Calculated properties

Compound & Space group & Theory & Work function [eV] \\
\hline
Ti3Au4N2(0001) surface & P-3m1 & PBEsol & 5.0 \\